bare W(110), reaction Hf(NMe2)4 → C8H23HfN4* + H* (by C-H scission; Hf(NMe2)4 = tetrakis(dimethylamido)hafnium) at a full inhibitor layer of 2,2,6,6-tetramethyl-3,5-heptanedione (enol) (bound by Hthd → C11H19O2* + ½ H2; 1.3 per nm²), less one molecule per cell,, 1.48 nm² cell; r2SCAN+rVV10; Bader partial charge on the reacting W atom in the transition-state structure 0.19 e; Bader partial charge on the reacting C atom in the transition-state structure 0.16 e; Bader partial charge on the reacting H atom in the transition-state structure -0.15 e